Q: What does PBEsol on r²SCAN geometries give for Cd solute in cobalt disilicide [#225] (element-rich limits at μ<sub>i</sub> = μ<sub>i</sub>(pure element) or where a vacancy formation energy reaches zero, other compounds neglected) (remark: the same calculation in r2SCAN missed its lab check; this route is in doubt)?
A: The activation energy for Si-vacancy-mediated diffusion at equilibrium under Co-rich conditions, referenced to the most stable site is 2.35 eV and the activation energy for Si-vacancy-mediated diffusion at equilibrium under Si-rich conditions, referenced to the most stable site is 3.69 eV.

Q: What does optB86b-vdW on r²SCAN geometries give for Ag solute in titanium monosilicide [#62] (element-rich limits at μ<sub>i</sub> = μ<sub>i</sub>(pure element) or where a vacancy formation energy reaches zero, other compounds neglected) (remark: the same calculation in r2SCAN missed its lab check; this route is in doubt)?
A: The activation energy for Si-vacancy-mediated diffusion at equilibrium under Ti-rich conditions, referenced to the most stable site is 4.05 eV and the activation energy for Si-vacancy-mediated diffusion at equilibrium under Si-rich conditions, referenced to the most stable site is 6.24 eV.